Computed values

PBEsol predicts that Li2TaNbO6 (R3) (-1% biaxial strain in the (0001) plane) (remark: doubtful) has an electron effective mass of 1.39 electron masses.

PBE+D3(BJ) gives MoReS₂Se₂ (Cm, #8) (+2% biaxial strain in the (100) plane) a computed band gap of 0.00 eV.

WC predicts that In₄PAsSb₂ (I4̄, #82) has a volume of 30.3 Å³ per atom.

SevenNet-0 (machine-learned potential) gives ZrMoN2 (P-6m2) a volume of 10.9 Å³ per atom.

r2SCAN gives WMo (Cmmm, #65) (+2.4% biaxial strain in the (100) plane) a computed band gap of 0.00 eV.

PBE predicts that GaAlNP (Pmm2) (+0.5% biaxial strain in the (001) plane) has a longest distance from P to its first shell of neighbours of 2.321 Å and a strain normal to the (001) plane of -0.533 %.

rVV10 predicts that Mo₂S₂SeTe (P3m1, #156) (+1% biaxial strain in the (0001) plane) has a lowest optical phonon at the zone centre (negative if imaginary) of 24.57 cm⁻¹.

PBE predicts that Cd2ZnSe3 (P3m1) has a bulk modulus of 48 GPa.